* diamond (C), (110) face, H-terminated 3.8 Å slab: HSE theoretical electronic band gap 3.58 eV; vs measured: bulk C (diamond, Fd-3m): band gap 5.4 eV (300 K)
* trigonal ordered CdS0.5Se0.5 in #156, (11-20) face, film 8.4 angstroms in thickness: HSE theoretical electronic band gap 2.73 eV